Relaxed structures from a DFT study of C on O's site next to a vacancy of O in HfO2 (P21/c)

They can include metastable forms and reference structures, such as a clean host or a free molecule. Learned potentials proposed many of the starting structures, and made any amorphous part.

A periodic cell (CHf48O94, charge -2), relaxed in HSE06:
143
Lattice="-4.2489 10.3633 -5.2169 4.2489 10.3633 5.2169 11.0918 -5.1816 -5.2374" pbc="T T T"
Hf 7.724 5.375 -8.963
O 6.162 6.516 -7.986
O 6.633 3.858 -7.664
O 6.655 9.025 -7.732
O 8.478 11.232 -7.057
O 8.49 0.877 -7.043
O 3.362 6.066 -7.037
O 8.497 6.058 -6.979
Hf 5.081 4.96 -6.757
Hf 5.085 10.147 -6.76
Hf 7.297 2.376 -6.327
Hf 2.188 7.556 -6.311
Hf 7.319 7.551 -6.328
O -1.148 8.611 -6.054
O 9.015 -1.709 -6.033
O 3.895 3.479 -6.009
O 9.025 3.454 -6.037
O 3.912 8.641 -6.036
O 9.024 8.652 -6.028
O 10.847 1.255 -5.353
O 5.744 6.444 -5.354
O 5.733 1.263 -5.343
O 0.644 6.429 -5.336
O 10.862 6.436 -5.338
O 0.622 11.614 -5.335
O 5.699 11.618 -5.342
O 10.841 11.571 -5.338
O 6.207 3.927 -5.092
O 1.127 9.108 -5.107
O 6.223 9.115 -5.127
O 8.035 12.057 -4.466
O 8.041 1.726 -4.424
O 2.945 6.898 -4.423
O 8.034 6.922 -4.408
O -2.179 12.078 -4.433
O 2.925 12.088 -4.416
Hf 9.782 -2.391 -4.156
Hf 9.763 2.808 -4.151
Hf 4.661 7.993 -4.151
Hf 9.815 13.242 -4.205
Hf 4.649 2.809 -4.134
Hf -0.465 7.99 -4.141
Hf 9.77 7.989 -4.145
Hf -0.48 13.173 -4.14
Hf 4.647 13.17 -4.141
Hf 6.877 0.217 -3.707
Hf 11.986 0.214 -3.717
Hf 1.758 5.395 -3.696
Hf 6.869 5.402 -3.707
Hf 12.002 5.391 -3.694
Hf 1.753 10.576 -3.695
Hf 6.885 10.595 -3.721
Hf 11.986 10.596 -3.725
Hf 6.877 15.754 -3.702
O 8.597 -0.857 -3.433
O 3.474 4.308 -3.406
O 8.578 4.313 -3.431
O -1.583 9.506 -3.401
O 3.486 9.5 -3.431
O 8.595 9.497 -3.426
O 3.473 14.676 -3.43
O 8.55 14.657 -3.387
O 5.314 1.34 -2.731
O 10.411 1.327 -2.747
O 0.199 6.518 -2.724
O 5.305 6.519 -2.737
O 10.4 6.515 -2.737
O 0.199 11.702 -2.717
O 5.308 11.7 -2.728
O 10.439 11.703 -2.734
O 5.302 16.884 -2.735
O 5.795 -1.335 -2.51
O 10.87 3.846 -2.521
O 0.67 3.852 -2.498
O 5.78 3.851 -2.492
O 0.704 9.029 -2.492
O 5.79 9.023 -2.523
O 10.901 9.026 -2.515
O 0.668 14.21 -2.494
O 5.774 14.212 -2.501
O 2.531 0.878 -1.838
O 7.608 0.866 -1.81
O 7.609 6.043 -1.812
O 2.506 6.058 -1.815
O 12.715 6.074 -1.83
O 2.509 11.233 -1.81
O 7.618 11.243 -1.823
O 2.492 16.389 -1.815
Hf 4.222 -0.22 -1.535
Hf -0.895 4.957 -1.523
Hf 4.215 4.96 -1.516
Hf 9.331 4.965 -1.538
Hf -0.898 10.148 -1.521
Hf 4.229 10.146 -1.542
Hf 9.343 10.161 -1.55
Hf -0.884 15.338 -1.519
Hf 4.191 15.344 -1.533
Hf 1.305 2.337 -1.079
Hf 6.434 2.377 -1.087
Hf 11.553 2.369 -1.095
Hf 11.558 7.55 -1.107
Hf 1.326 7.557 -1.09
Hf 6.443 7.562 -1.103
Hf 1.326 12.736 -1.082
Hf 6.438 12.746 -1.092
Hf 1.268 18.026 -1.046
O 3.039 3.481 -0.788
O 8.15 3.457 -0.82
O 13.153 3.515 -0.834
O 3.052 8.639 -0.825
O 8.168 8.64 -0.83
O 3.051 13.812 -0.804
O 4.88 6.44 -0.123
O 9.986 6.442 -0.129
O 4.874 11.617 -0.113
O 0.243 3.924 0.109
O 5.357 3.924 0.116
O 10.438 3.93 0.105
O 0.24 9.1 0.115
O 5.368 9.113 0.059
O 10.468 9.118 0.099
O 0.254 14.268 0.118
O 5.353 14.283 0.117
C 0.238 19.552 0.056
O 2.072 6.888 0.787
O 7.183 6.914 0.791
O 12.306 6.894 0.782
O 2.084 12.071 0.799
O 7.188 12.087 0.782
O 2.112 17.231 0.796
Hf 3.794 7.992 1.068
Hf 8.906 7.99 1.067
Hf 3.791 13.17 1.092
Hf 6.006 5.416 1.544
Hf 6.01 10.572 1.512
O 2.602 4.301 1.81
O 2.595 9.464 1.784
O 7.748 9.51 1.772
O 2.607 14.659 1.811
O 4.412 6.523 2.492
O 4.453 11.706 2.521
O 4.953 9.028 2.601
Hf 3.4 10.132 3.713

A periodic cell (CHf48O94), relaxed in HSE06:
143
Lattice="-4.2489 10.3633 -5.2169 4.2489 10.3633 5.2169 11.0918 -5.1816 -5.2374" pbc="T T T"
Hf 7.656 5.347 -9.023
O 6.147 6.49 -7.993
O 6.639 3.83 -7.663
O 6.648 9.014 -7.742
O 8.46 6.051 -7.052
O 8.504 11.35 -7.075
O 8.511 0.867 -7.034
O 3.358 6.053 -7.039
Hf 5.042 10.09 -6.778
Hf 5.08 4.974 -6.75
Hf 7.318 2.352 -6.287
Hf 2.168 7.543 -6.308
Hf 7.316 7.542 -6.339
O 9.024 -1.732 -6.056
O 3.909 3.487 -6.012
O 9.019 3.461 -6.023
O 3.893 8.621 -6.031
O -1.245 8.658 -6.027
O 9.008 8.666 -6.021
O 10.876 -3.776 -5.407
O 5.745 6.442 -5.353
O 5.696 11.592 -5.372
O 5.736 1.243 -5.321
O 10.851 1.284 -5.35
O 0.612 6.439 -5.332
O 10.848 6.425 -5.343
O 10.819 11.502 -5.282
O 0.621 11.617 -5.327
C 10.985 14.265 -5.254
O 6.219 3.924 -5.09
O 1.088 9.1 -5.111
O 6.215 9.114 -5.133
O 8.056 12.151 -4.58
O 8.047 1.712 -4.411
O 2.946 6.888 -4.438
O 8.049 6.904 -4.43
O -2.165 12.058 -4.442
O 2.934 12.078 -4.419
Hf 9.781 -2.376 -4.168
Hf 9.757 2.806 -4.163
Hf 4.661 7.988 -4.152
Hf 4.657 2.818 -4.13
Hf -0.502 7.988 -4.145
Hf 9.776 7.972 -4.146
Hf -0.472 13.169 -4.118
Hf 4.625 13.186 -4.127
Hf 9.804 13.118 -3.991
Hf 6.851 0.208 -3.694
Hf 12.003 0.23 -3.729
Hf 1.762 5.408 -3.699
Hf 6.878 5.399 -3.707
Hf 11.989 5.356 -3.688
Hf 12.005 10.549 -3.714
Hf 1.746 10.571 -3.697
Hf 6.906 10.588 -3.731
Hf 6.878 15.75 -3.694
O 8.573 -0.881 -3.436
O 3.472 4.302 -3.394
O 8.599 4.32 -3.426
O -1.682 9.479 -3.416
O 3.465 9.471 -3.417
O 8.612 9.514 -3.44
O 8.535 14.618 -3.401
O 3.459 14.68 -3.425
O 5.333 11.701 -2.767
O 5.305 1.348 -2.716
O 10.381 1.295 -2.745
O 0.194 6.52 -2.724
O 5.315 6.53 -2.732
O 10.443 6.486 -2.736
O 0.189 11.696 -2.715
O 10.475 11.65 -2.669
O 5.293 16.877 -2.726
O 5.784 -1.339 -2.499
O 10.886 3.801 -2.5
O 0.69 3.863 -2.508
O 5.793 3.863 -2.485
O 0.649 9.039 -2.503
O 5.812 9.049 -2.541
O 10.894 8.998 -2.501
O 0.654 14.209 -2.477
O 5.76 14.219 -2.513
O 2.528 0.899 -1.851
O 7.666 11.289 -1.885
O 7.601 0.858 -1.81
O 2.526 6.095 -1.832
O 7.622 6.054 -1.815
O 2.516 11.247 -1.832
O 2.472 16.402 -1.804
O 12.692 5.933 -1.73
Hf 4.23 10.157 -1.556
Hf 4.206 -0.223 -1.522
Hf -0.876 4.97 -1.524
Hf 4.233 4.986 -1.52
Hf 9.324 4.969 -1.534
Hf 9.348 10.135 -1.529
Hf -0.931 10.157 -1.542
Hf -0.895 15.33 -1.503
Hf 4.176 15.353 -1.529
Hf 11.368 2.28 -1.141
Hf 1.383 2.413 -1.097
Hf 6.428 2.375 -1.084
Hf 11.566 7.535 -1.083
Hf 1.325 7.572 -1.094
Hf 6.442 7.568 -1.101
Hf 1.317 12.718 -1.076
Hf 6.454 12.761 -1.117
Hf 1.199 18.005 -1.044
O 8.169 3.45 -0.815
O 3.056 3.509 -0.774
O 8.156 8.649 -0.823
O 3.013 8.714 -0.76
O 3.036 13.81 -0.802
O 4.899 11.626 -0.156
O 9.981 6.423 -0.12
O 4.873 6.455 -0.111
O 5.364 9.114 0.043
O 5.357 3.929 0.128
O 10.489 3.899 0.082
O 0.25 3.977 0.101
O 0.24 9.107 0.127
O 10.471 9.09 0.102
O 0.264 14.223 0.133
O 5.359 14.295 0.097
O 7.213 12.085 0.748
O 2.096 6.869 0.755
O 7.179 6.91 0.789
O 12.295 6.905 0.803
O 2.112 12.002 0.824
O 2.053 17.25 0.798
Hf 3.798 7.995 1.077
Hf 8.905 7.975 1.076
Hf 3.808 13.182 1.055
Hf 6.058 10.571 1.464
Hf 5.997 5.422 1.551
O 2.587 4.299 1.831
O 7.765 9.509 1.774
O 2.628 14.652 1.804
O 2.525 9.33 1.983
O 4.507 11.727 2.446
O 4.403 6.539 2.518
O 4.988 9.065 2.583
Hf 3.488 10.298 3.604

A periodic cell (CHf48O94, charge +2), relaxed in HSE06:
143
Lattice="-4.2489 10.3633 -5.2169 4.2489 10.3633 5.2169 11.0918 -5.1816 -5.2374" pbc="T T T"
Hf 7.681 5.445 -8.845
O 6.042 6.47 -7.862
O 6.652 3.873 -7.735
O 6.639 9.042 -7.685
O 8.436 0.869 -7.067
O 8.494 11.231 -7.052
O 3.335 6.034 -7.015
O 8.481 6.085 -7.033
Hf 5.053 4.963 -6.716
Hf 5.075 10.16 -6.724
Hf 7.275 2.396 -6.323
Hf 2.194 7.558 -6.307
Hf 7.293 7.573 -6.282
O 9.04 3.432 -6.085
O 9.158 -1.756 -5.995
O 3.889 3.442 -6.001
O -1.191 8.638 -6.047
O 3.918 8.635 -6.029
O 9.016 8.656 -6.02
O 10.851 6.414 -5.35
O 10.853 11.666 -5.367
O 10.89 1.054 -5.34
O 5.731 1.254 -5.336
O 5.739 6.43 -5.297
O 0.61 6.459 -5.33
O 0.594 11.635 -5.323
O 5.733 11.625 -5.331
O 6.217 3.915 -5.114
O 1.112 9.119 -5.119
O 6.219 9.111 -5.097
O 8.053 1.714 -4.454
O 2.937 6.905 -4.417
O 8.056 6.904 -4.414
O 2.914 12.097 -4.416
O 8.051 12.088 -4.439
Hf 9.741 13.208 -4.167
Hf 4.641 2.796 -4.135
Hf 9.753 2.793 -4.145
Hf -0.478 8.031 -4.143
Hf 4.656 7.99 -4.134
Hf 9.764 7.997 -4.142
Hf -0.335 13.235 -4.115
Hf 4.648 13.168 -4.136
Hf 9.75 -2.395 -4.033
Hf 6.88 0.22 -3.71
Hf 12.017 0.188 -3.659
Hf 1.746 5.423 -3.719
Hf 6.88 5.393 -3.702
Hf 11.957 5.386 -3.73
Hf 1.756 10.576 -3.698
Hf 6.877 10.586 -3.695
Hf 11.936 10.612 -3.747
Hf 6.867 15.745 -3.7
O -1.606 9.656 -3.499
O 8.604 -0.851 -3.407
O 3.435 4.276 -3.388
O 8.606 4.299 -3.438
O 3.472 9.501 -3.427
O 8.603 9.503 -3.422
O 8.562 14.65 -3.394
O 3.494 14.693 -3.415
O 5.311 1.33 -2.726
O 10.43 1.343 -2.734
O 0.172 6.547 -2.731
O 5.308 6.51 -2.718
O 10.45 6.523 -2.731
O 0.168 11.733 -2.731
O 5.296 11.692 -2.725
O 10.394 11.73 -2.747
O 5.304 16.877 -2.735
O 0.607 3.911 -2.554
O 5.811 -1.342 -2.518
O 5.783 3.851 -2.506
O 10.906 3.859 -2.512
O 0.649 9.038 -2.501
O 5.785 9.025 -2.507
O 10.925 9.042 -2.516
O 0.707 14.222 -2.509
O 5.787 14.202 -2.506
O 12.787 6.083 -1.852
O 2.531 0.809 -1.812
O 7.613 0.879 -1.815
O 2.491 6.026 -1.813
O 7.627 6.046 -1.82
O 2.476 11.216 -1.808
O 7.608 11.226 -1.801
O 2.501 16.425 -1.789
Hf -0.984 4.998 -1.619
Hf 4.247 5 -1.551
Hf 4.262 -0.231 -1.541
Hf 9.344 4.969 -1.532
Hf 4.209 10.139 -1.539
Hf -0.897 10.152 -1.532
Hf 9.342 10.155 -1.539
Hf -0.879 15.33 -1.516
Hf 4.237 15.334 -1.529
Hf 1.521 2.457 -1.401
Hf 6.452 2.378 -1.098
Hf 11.537 2.375 -1.103
Hf 1.316 7.525 -1.085
Hf 6.466 7.567 -1.105
Hf 11.596 7.569 -1.101
Hf 1.327 12.731 -1.089
Hf 6.427 12.732 -1.089
Hf 1.35 17.929 -1.103
O 13.257 3.456 -0.85
O 3.152 3.425 -0.779
O 8.162 3.462 -0.817
O 3.033 8.612 -0.826
O 8.188 8.638 -0.824
O 3.045 13.812 -0.829
O 4.892 6.442 -0.123
O 10.033 6.448 -0.134
O 4.857 11.608 -0.115
O 5.395 3.947 0.133
O 10.465 3.924 0.098
O 0.231 9.054 0.114
O 5.353 9.094 0.084
O 10.518 9.103 0.09
O 0.23 14.304 0.094
O 5.343 14.297 0.094
O 0.143 19.694 0.079
O 0.496 3.574 0.276
C 0.826 2.147 0.555
O 12.359 6.847 0.767
O 2.075 6.861 0.793
O 7.203 6.921 0.791
O 2.061 12.07 0.79
O 7.149 12.09 0.832
O 2.017 17.358 0.831
Hf 3.796 7.94 1.046
Hf 3.761 13.168 1.041
Hf 8.935 7.985 1.062
Hf 6.05 5.428 1.523
Hf 6.023 10.526 1.485
O 2.563 14.696 1.74
O 2.623 4.243 1.829
O 2.595 9.449 1.785
O 7.756 9.49 1.773
O 4.445 6.499 2.483
O 4.446 11.686 2.499
O 4.927 9.001 2.68
Hf 3.327 10.094 3.575

A periodic cell (CHf48O94, charge +3, net moment 1 μB), relaxed in HSE06:
143
Lattice="-4.2489 10.3633 -5.2169 4.2489 10.3633 5.2169 11.0918 -5.1816 -5.2374" pbc="T T T"
Hf 7.647 5.32 -8.964
O 6.193 6.513 -7.911
O 6.66 3.895 -7.712
O 6.625 9.091 -7.73
O 8.738 6.472 -7.42
O 8.515 11.158 -7.191
O 3.374 6.082 -7.059
O 8.491 0.913 -7.038
Hf 5.057 4.981 -6.728
Hf 5.037 10.147 -6.732
Hf 7.282 2.398 -6.309
Hf 2.18 7.554 -6.315
Hf 7.269 7.659 -6.302
O 9.045 -1.73 -6.026
O 3.87 3.507 -5.978
O 8.956 3.624 -6.035
O -1.209 8.656 -6.013
O 3.889 8.662 -5.999
O 8.986 8.754 -6.001
O 10.807 1.293 -5.352
O 10.859 6.435 -5.383
O 5.747 11.609 -5.352
O 10.971 -3.923 -5.345
O 5.739 1.263 -5.341
O 0.616 6.451 -5.334
O 5.744 6.461 -5.333
O 0.646 11.627 -5.342
O 10.867 11.62 -5.309
O 6.195 3.934 -5.108
O 1.109 9.111 -5.11
O 6.221 9.085 -5.114
O 8.124 6.793 -4.594
O 8.057 1.737 -4.458
O 8.092 11.995 -4.51
O 2.955 6.85 -4.442
O 2.952 12.066 -4.446
Hf 9.724 2.882 -4.169
Hf 9.767 7.982 -4.157
Hf -0.245 13.057 -4.152
Hf 9.758 -2.38 -4.131
Hf 4.64 2.798 -4.127
Hf -0.463 7.986 -4.14
Hf 4.651 7.952 -4.125
Hf 4.663 13.169 -4.133
Hf 9.726 13.158 -4.138
Hf 11.791 0.299 -3.75
Hf 6.872 0.224 -3.726
Hf 1.762 5.391 -3.701
Hf 6.867 5.406 -3.711
Hf 11.987 5.392 -3.715
Hf 1.846 10.537 -3.704
Hf 6.873 10.566 -3.693
Hf 11.995 10.587 -3.68
Hf 6.869 15.759 -3.709
O 8.589 -0.875 -3.427
O 8.557 4.307 -3.388
O 3.495 9.443 -3.379
O 8.56 9.422 -3.383
O -1.641 9.545 -3.428
C -2.206 12.397 -3.389
O 3.439 14.637 -3.393
O 8.576 14.643 -3.398
O 3.408 4.204 -3.298
O 10.389 1.382 -2.757
O 5.312 1.332 -2.728
O 0.203 6.503 -2.722
O 5.289 6.484 -2.712
O 10.435 6.523 -2.749
O 0.317 11.651 -2.727
O 5.312 11.682 -2.73
O 10.42 11.724 -2.725
O 5.299 16.874 -2.73
O 0.449 14.248 -2.561
O 5.791 -1.329 -2.509
O 0.659 3.837 -2.489
O 5.779 3.856 -2.503
O 10.894 3.861 -2.524
O 0.672 9.008 -2.497
O 5.8 9.012 -2.495
O 10.907 9.044 -2.506
O 5.777 14.21 -2.508
O 7.654 6.122 -1.868
O 7.648 11.279 -1.857
O 7.629 0.894 -1.85
O 2.518 6.049 -1.828
O 12.752 6.063 -1.843
O 2.547 11.228 -1.801
O 2.483 16.41 -1.81
O 2.507 0.941 -1.71
Hf -0.804 10.133 -1.558
Hf 4.227 -0.215 -1.532
Hf -0.924 4.98 -1.533
Hf 4.215 4.958 -1.501
Hf 9.344 4.985 -1.534
Hf 4.242 10.134 -1.5
Hf 9.331 10.143 -1.53
Hf 4.221 15.331 -1.528
Hf -0.856 15.407 -1.386
Hf 1.28 2.447 -1.123
Hf 6.488 2.398 -1.127
Hf 11.553 2.367 -1.117
Hf 1.349 7.527 -1.09
Hf 6.451 7.563 -1.084
Hf 11.564 7.559 -1.104
Hf 1.35 12.719 -1.078
Hf 6.441 12.735 -1.088
Hf 1.348 17.934 -1.084
O 13.26 3.438 -0.83
O 8.17 3.49 -0.799
O 3.033 8.632 -0.778
O 8.136 8.688 -0.761
O 3.013 13.846 -0.8
O 2.941 3.523 -0.51
O 4.879 6.442 -0.104
O 10.002 6.441 -0.12
O 4.878 11.623 -0.11
O 0.241 3.947 0.131
O 5.409 3.947 0.084
O 10.496 3.9 0.092
O 0.245 9.102 0.092
O 5.345 9.108 0.133
O 10.479 9.103 0.1
O 0.251 14.284 0.126
O 5.334 14.29 0.11
O 0.197 19.443 0.101
O 2.105 6.749 0.762
O 7.201 6.89 0.793
O 12.34 6.863 0.767
O 7.192 12.047 0.789
O 2.073 12.066 0.776
O 2.068 17.281 0.809
Hf 3.782 7.967 1.086
Hf 8.908 8.004 1.087
Hf 3.78 13.165 1.07
Hf 6.026 5.427 1.516
Hf 6.002 10.58 1.535
O 2.589 9.448 1.819
O 7.705 9.49 1.847
O 2.607 14.672 1.821
O 4.412 6.501 2.514
O 4.439 11.7 2.493
O 4.92 9.027 2.725
Hf 3.346 10.131 3.672

A periodic cell (CHf48O94, charge +4), relaxed in HSE06:
143
Lattice="-4.2489 10.3633 -5.2169 4.2489 10.3633 5.2169 11.0918 -5.1816 -5.2374" pbc="T T T"
Hf 7.707 5.45 -8.898
O 6.166 6.535 -7.945
O 6.672 3.847 -7.833
O 6.643 9.042 -7.719
O 8.485 0.861 -7.053
O 8.535 6.006 -7.123
O 3.376 6.056 -7.041
O 8.511 11.269 -7.046
Hf 5.073 4.96 -6.755
Hf 5.085 10.157 -6.75
Hf 7.325 2.387 -6.327
Hf 2.225 7.563 -6.341
Hf 7.28 7.558 -6.312
O 9.037 -1.76 -6.076
O 9.059 3.469 -6.13
O 3.906 3.462 -6.022
O 9.001 8.635 -6.039
O 3.905 8.654 -6.031
O -1.446 8.79 -5.736
O 5.769 11.626 -5.361
O 10.888 -4.123 -5.329
O 10.853 1.219 -5.348
O 5.751 1.253 -5.331
O 5.726 6.43 -5.342
O 0.591 6.464 -5.336
O 10.858 6.455 -5.319
O 0.649 11.642 -5.329
O 10.926 11.66 -5.312
O 6.238 3.918 -5.162
O 1.065 9.121 -5.142
O 6.212 9.082 -5.116
C -2.341 8.785 -4.554
O 8.064 1.728 -4.459
O 8.064 6.859 -4.484
O 2.891 6.911 -4.425
O -2.12 11.99 -4.438
O 2.956 12.089 -4.425
O 8.026 12.068 -4.428
O -2.258 7.324 -4.295
Hf 4.667 2.789 -4.165
Hf 9.769 2.796 -4.156
Hf 9.73 -2.367 -4.143
Hf -0.241 7.897 -4.099
Hf 4.632 7.972 -4.131
Hf 9.725 8.002 -4.142
Hf 9.657 13.09 -4.073
Hf -0.452 13.168 -4.137
Hf 4.675 13.178 -4.145
Hf 6.882 0.217 -3.719
Hf 11.974 0.188 -3.706
Hf 1.807 5.344 -3.685
Hf 6.872 5.385 -3.715
Hf 11.948 5.424 -3.722
Hf 6.83 10.545 -3.694
Hf 11.933 10.532 -3.656
Hf 1.781 10.622 -3.704
Hf 6.866 15.758 -3.714
O 8.596 -0.869 -3.441
O 3.488 4.277 -3.41
O 8.616 4.31 -3.446
O 3.437 9.475 -3.407
O 8.564 9.476 -3.399
O 3.479 14.674 -3.406
O 8.569 14.651 -3.407
O 5.287 1.305 -2.721
O 10.439 1.355 -2.731
O 0.24 6.492 -2.702
O 5.3 6.501 -2.736
O 10.394 6.554 -2.73
O 0.165 11.682 -2.713
O 5.288 11.686 -2.734
O 10.402 11.685 -2.704
O 5.31 16.876 -2.72
O 5.784 -1.322 -2.513
O 0.659 3.829 -2.501
O 5.805 3.827 -2.528
O 10.935 3.861 -2.507
O 5.761 9.027 -2.5
O 0.504 9.054 -2.539
O 10.912 9.073 -2.524
O 0.677 14.213 -2.5
O 5.791 14.205 -2.517
O 2.532 0.901 -1.842
O 7.626 0.887 -1.843
O 2.516 6.032 -1.804
O 7.624 6.072 -1.845
O 12.669 6.058 -1.842
O 2.468 11.227 -1.801
O 7.614 11.252 -1.843
O 2.516 16.464 -1.778
Hf 4.259 -0.137 -1.555
Hf -0.895 4.949 -1.524
Hf 4.237 4.956 -1.53
Hf 9.335 4.978 -1.545
Hf 4.205 10.153 -1.521
Hf 9.299 10.158 -1.509
Hf -0.917 15.299 -1.531
Hf 4.244 15.321 -1.547
Hf -0.83 10.221 -1.405
Hf 1.233 17.851 -1.221
Hf 1.346 2.36 -1.078
Hf 6.472 2.392 -1.1
Hf 11.563 2.384 -1.118
Hf 1.337 7.52 -1.065
Hf 6.434 7.548 -1.093
Hf 11.51 7.58 -1.087
Hf 6.435 12.73 -1.099
Hf 1.349 12.773 -1.08
O 3.032 3.46 -0.788
O 8.172 3.481 -0.804
O 3.018 8.636 -0.82
O 8.115 8.686 -0.756
O 3.053 13.832 -0.823
O 13.54 3.457 -0.741
O 4.867 6.439 -0.122
O 9.971 6.435 -0.117
O 4.863 11.637 -0.114
O 0.236 3.856 0.126
O 5.361 3.927 0.098
O 10.512 3.919 0.085
O 0.244 9.114 0.115
O 5.324 9.109 0.129
O 10.458 9.098 0.097
O 0.209 14.303 0.116
O 5.365 14.303 0.091
O 2.062 6.88 0.786
O 7.182 6.871 0.785
O 12.297 6.89 0.768
O 7.216 12.022 0.767
O 2.054 12.135 0.827
Hf 3.763 7.98 1.052
Hf 8.885 7.974 1.088
Hf 3.791 13.189 1.064
Hf 6.015 5.374 1.49
Hf 6.016 10.579 1.519
O 2.648 14.808 1.716
O 2.591 4.274 1.83
O 2.58 9.511 1.75
O 7.641 9.366 1.949
O 4.423 6.491 2.465
O 4.447 11.703 2.486
O 4.873 9.035 2.79
Hf 3.27 10.243 3.56

A periodic cell (CHf48O94, charge +2), relaxed in HSE06:
143
Lattice="-4.2489 10.3633 -5.2169 4.2489 10.3633 5.2169 11.0918 -5.1816 -5.2374" pbc="T T T"
Hf 7.673 5.394 -8.943
O 6.113 6.481 -7.931
O 6.664 3.901 -7.715
O 6.555 9.139 -7.738
O 8.76 6.339 -7.326
O 8.517 11.16 -7.19
O 3.358 6.071 -7.06
O 8.488 0.908 -7.04
Hf 5.068 4.992 -6.727
Hf 5.021 10.151 -6.723
Hf 7.369 7.665 -6.472
Hf 7.281 2.401 -6.315
Hf 2.177 7.549 -6.318
O 9.04 -1.728 -6.029
O 3.869 3.507 -5.974
O 8.97 3.589 -6.039
O -1.202 8.644 -6.023
O 3.872 8.665 -6.004
O 9.009 8.777 -5.989
O 10.973 -3.91 -5.36
O 10.811 1.289 -5.353
O 10.871 6.426 -5.372
O 5.763 6.468 -5.367
O 5.745 11.626 -5.36
O 5.736 1.264 -5.341
O 0.618 6.444 -5.339
O 0.617 11.62 -5.321
O 10.872 11.628 -5.313
O 6.2 3.934 -5.108
O 1.11 9.107 -5.113
O 6.226 9.101 -5.139
O 8.124 6.818 -4.608
O 8.052 1.735 -4.458
O 2.968 6.843 -4.452
O 8.101 11.999 -4.515
O 2.953 12.056 -4.451
Hf 9.725 2.874 -4.168
Hf 4.688 7.95 -4.162
Hf 9.755 7.977 -4.16
Hf 9.772 -2.38 -4.131
Hf 4.643 2.802 -4.128
Hf -0.462 7.986 -4.14
Hf -0.333 13.015 -4.098
Hf 4.661 13.166 -4.141
Hf 9.743 13.18 -4.137
Hf 6.867 0.224 -3.723
Hf 11.794 0.286 -3.749
Hf 1.769 5.394 -3.708
Hf 6.883 5.434 -3.746
Hf 11.988 5.39 -3.712
Hf 1.848 10.53 -3.704
Hf 6.878 10.559 -3.718
Hf 11.993 10.584 -3.682
Hf 6.871 15.76 -3.711
O 8.56 -0.884 -3.431
O 8.565 4.315 -3.401
O 3.506 9.437 -3.392
O 8.567 9.429 -3.383
O -1.623 9.529 -3.441
O 3.43 14.63 -3.395
O 8.561 14.63 -3.397
O 3.4 4.193 -3.293
C -2.356 12.511 -3.313
O 10.395 1.39 -2.76
O 5.293 1.332 -2.72
O 0.205 6.497 -2.725
O 5.296 6.481 -2.73
O 10.438 6.523 -2.746
O 0.324 11.634 -2.709
O 5.317 11.676 -2.744
O 10.421 11.727 -2.728
O 5.29 16.87 -2.736
O 0.435 14.232 -2.556
O 5.78 -1.333 -2.51
O 0.657 3.837 -2.499
O 5.774 3.855 -2.503
O 10.895 3.865 -2.519
O 0.691 8.995 -2.501
O 5.812 9.007 -2.508
O 10.907 9.046 -2.503
O 5.769 14.205 -2.513
O 7.61 0.907 -1.851
O 7.66 6.129 -1.884
O 7.646 11.276 -1.86
O 2.52 6.045 -1.832
O 12.758 6.064 -1.844
O 2.559 11.227 -1.806
O 2.473 16.402 -1.814
O 2.5 0.935 -1.716
Hf -0.803 10.116 -1.557
Hf 4.224 -0.214 -1.53
Hf 4.216 4.943 -1.497
Hf -0.925 4.978 -1.536
Hf 9.338 4.982 -1.538
Hf 4.249 10.128 -1.517
Hf 9.329 10.143 -1.531
Hf 4.216 15.329 -1.534
Hf -0.848 15.414 -1.391
Hf 6.458 2.403 -1.11
Hf 11.56 2.368 -1.118
Hf 1.281 2.453 -1.13
Hf 1.352 7.521 -1.091
Hf 6.45 7.555 -1.097
Hf 11.564 7.558 -1.103
Hf 1.348 12.711 -1.075
Hf 6.448 12.733 -1.096
Hf 1.35 17.938 -1.083
O 13.266 3.446 -0.829
O 8.152 3.498 -0.799
O 3.035 8.63 -0.782
O 8.13 8.686 -0.765
O 3.013 13.842 -0.803
O 2.924 3.52 -0.506
O 4.878 6.438 -0.117
O 9.997 6.44 -0.124
O 4.883 11.62 -0.122
O 5.375 3.932 0.094
O 10.49 3.902 0.089
O 0.23 3.959 0.112
O 0.254 9.09 0.102
O 5.346 9.105 0.124
O 10.468 9.102 0.1
O 0.262 14.285 0.127
O 5.335 14.289 0.105
O 0.208 19.467 0.101
O 2.111 6.743 0.76
O 7.196 6.876 0.783
O 12.337 6.863 0.763
O 7.193 12.045 0.786
O 2.083 12.059 0.774
O 2.073 17.272 0.804
Hf 3.782 7.967 1.08
Hf 8.9 8 1.083
Hf 3.784 13.165 1.064
Hf 6.013 5.41 1.504
Hf 6.002 10.579 1.526
O 2.592 9.443 1.819
O 7.699 9.486 1.843
O 2.606 14.667 1.817
O 4.412 6.499 2.503
O 4.439 11.697 2.48
O 4.923 9.024 2.719
Hf 3.358 10.134 3.676
